Relaxed structures from a DFT study of one Ne atom on free-standing monolayer 1H-MoTe2 with one Te vacancy in the upper face

They can include metastable forms, forms that only their symmetry keeps from distorting, and reference structures, such as a clean host or a free molecule. Many lattices were held, and may come from another functional. Learned potentials proposed many of the starting structures, and made any amorphous part.

A sheet (21 Mo, 1 Ne and 41 Te atoms), relaxed in r2SCAN+rVV10:
63
Lattice="15.9507 3.0697 0 -10.6338 12.2789 0 0 0 18" pbc="T T F"
Te 0 0.001 6.02
Te -1.784 3.032 6.208
Te 1.787 3.026 6.215
Te 12.438 3.105 6.214
Te 0.002 6.133 6.245
Te -5.324 9.211 6.246
Te -7.116 12.309 6.209
Te 0.004 12.284 6.244
Te 3.584 12.288 6.209
Te 7.044 12.29 6.215
Te 5.325 3.072 6.267
Te 8.874 3.081 6.264
Te -3.548 6.131 6.254
Te 3.548 6.125 6.264
Te 7.089 6.14 6.279
Te 10.628 6.147 6.266
Te -1.773 9.21 6.251
Te 1.783 9.212 6.255
Te 5.315 9.202 6.267
Te 8.846 9.216 6.265
Te -3.552 12.287 6.255
Mo 1.63 0.934 7.933
Mo 14.328 4.016 7.933
Mo 5.31 13.471 7.934
Mo 5.288 1.022 8.04
Mo 0 4.035 7.993
Mo 3.532 4.062 8.045
Mo 10.668 4.098 8.045
Mo 12.422 7.139 8.038
Mo -5.325 7.163 8.048
Mo -1.774 7.154 8.041
Mo 1.776 7.156 8.048
Mo -3.552 10.239 8.041
Mo 0.009 10.236 8.041
Mo -7.139 10.263 7.994
Mo 3.558 10.259 8.04
Mo 7.068 10.261 8.046
Mo -1.768 13.31 8.047
Mo 1.822 13.331 7.992
Mo 7.1 4.09 8.068
Mo 5.308 7.156 8.068
Mo 8.86 7.174 8.068
Te 1.708 2.942 9.783
Te -1.708 2.953 9.786
Te 5.305 3.054 9.848
Te 8.9 3.067 9.848
Te 12.552 3.078 9.782
Te -3.538 6.124 9.833
Te -0.001 6.087 9.81
Te 3.523 6.109 9.849
Te 10.655 6.138 9.847
Te -5.362 9.237 9.811
Te -1.772 9.209 9.831
Te 1.783 9.223 9.834
Te 5.309 9.228 9.848
Te 8.846 9.244 9.849
Te -7.224 12.283 9.788
Te -3.562 12.282 9.834
Te 0.046 12.305 9.81
Te 3.613 12.395 9.787
Te 7.009 12.402 9.784
Te 7.09 6.14 9.861
Ne -0.005 0.347 11.98

A sheet (21 Mo, 1 Ne and 41 Te atoms), relaxed in r2SCAN+rVV10:
63
Lattice="15.9507 3.0697 0 -10.6338 12.2789 0 0 0 18" pbc="T T F"
Te 0.001 0.001 6.167
Te -1.784 3.033 6.357
Te 1.789 3.026 6.362
Te 5.329 3.073 6.416
Te 8.875 3.082 6.415
Te 12.438 3.106 6.363
Te -3.548 6.131 6.403
Te 0.004 6.132 6.392
Te 3.55 6.124 6.414
Te 7.091 6.14 6.431
Te 10.628 6.148 6.416
Te -5.323 9.211 6.392
Te -1.771 9.21 6.399
Te 1.784 9.21 6.403
Te 5.315 9.2 6.417
Te 8.848 9.215 6.415
Te -7.114 12.309 6.356
Te -3.548 12.288 6.403
Te 0.007 12.286 6.393
Te 3.585 12.287 6.357
Te 7.044 12.288 6.363
Mo 1.633 0.933 8.08
Mo 0.001 4.035 8.141
Mo 14.328 4.016 8.08
Mo -7.139 10.263 8.141
Mo 1.825 13.332 8.141
Mo 5.31 13.471 8.081
Mo 5.29 1.022 8.188
Mo 3.534 4.061 8.195
Mo 7.102 4.089 8.219
Mo 10.67 4.099 8.195
Mo 12.423 7.14 8.188
Mo -5.324 7.165 8.196
Mo -1.772 7.153 8.188
Mo 1.777 7.154 8.196
Mo 5.309 7.156 8.219
Mo 8.861 7.175 8.219
Mo -3.551 10.239 8.188
Mo 0.01 10.237 8.188
Mo 3.559 10.258 8.189
Mo 7.069 10.26 8.195
Mo -1.765 13.31 8.196
Te 1.709 2.94 9.931
Te -1.706 2.952 9.935
Te 12.553 3.079 9.932
Te -7.222 12.282 9.935
Te 3.616 12.395 9.936
Te 7.01 12.401 9.931
Te 5.306 3.053 9.998
Te 8.902 3.066 9.998
Te -3.537 6.125 9.981
Te -0.001 6.086 9.958
Te 3.523 6.108 9.998
Te 7.091 6.14 10.013
Te 10.657 6.139 9.998
Te -5.361 9.238 9.958
Te -1.771 9.21 9.978
Te 1.783 9.222 9.981
Te 5.309 9.229 9.999
Te 8.847 9.246 9.998
Te -3.559 12.282 9.981
Te 0.049 12.304 9.958
Ne 0.009 0.016 11.833
